Simulation summary

Within HSE06 on r²SCAN geometries, carbon (C) (No. 227) (under (001)[100] shear, all other stress components relaxed) (remark: the same calculation in r2SCAN missed its lab check; in r2SCAN an instability sets in before the peak) is found to have an ideal shear strength (estimated at r2SCAN's peak strain) of 146.7 GPa.

An ordered alloy with zinc at a site fraction x = 1/16 on the silicon sublattice of elemental silicon (Si) (No. 227) (neutral Si$_{15}$Zn supercell, space group F-43m, (111)[11-2] shear, all other stress components relaxed) was studied in r²SCAN (remark: not checked against measurements; earlier instabilities weren't tested), where its ideal shear strength (first peak of the true stress) equals 8.03 GPa, its engineering shear strain at the peak stress equals 35 % and its change in the ideal shear strength from the pure host's equals -15.1 %.

Within GGA-PBEsol, AlN (P63mc) (wurtzite structure, in shear on (11-22) along [-1-123], other stresses relaxed) (remark: the same calculation in r2SCAN missed its lab check) is found to have an ideal shear strength (first peak of the true stress) of 19.0 GPa.

zinc monoxide (ZnO) (No. 186) (wurtzite, (0001)[2-1-10] shear, all other stress components relaxed) was studied in HSE06 on r²SCAN geometries (remark: the same calculation in r2SCAN missed its lab check), where its ideal shear strength (estimated at r2SCAN's peak strain) equals 8.03 GPa.